Computed values

DFT (LDA) run on Cr2Pd3Pt3 (Fmmm) (remark: doubtful: a label or description may not fit the structure that was computed) finished: E_MCA (positive: easy axis, negative: easy plane) = 0.512 meV atom⁻¹, magnetocrystalline anisotropy energy density (positive for an easy axis) = 5.923 MJ/m³, orbital magnetic moment of the most magnetic element = 0.069 μ_B
DFT (LDA) run on cubic CoFe12Ni3 (Pm-3m, cubic) finished: E_MCA (positive: easy axis, negative: easy plane) = 0.000 meV atom⁻¹, magnetocrystalline anisotropy energy density (positive for an easy axis) = 0.000 MJ/m³, orbital magnetic moment of the most magnetic element = 0.051 μ_B, alloy formation enthalpy from the Fm-3m parent compounds Fe3Co and Fe3Ni = -1.181 meV atom⁻¹, Poisson's ratio (Hill) = 0.323, longitudinal wave velocity of the polycrystalline aggregate = 6.112 km s⁻¹
DFT (LDA) run on trigonal MnTe2 (P-3m1, trigonal), 2D slab, 1-layer (remark: doubtful) finished: E_MCA (positive: easy axis, negative: easy plane) = -0.229 meV atom⁻¹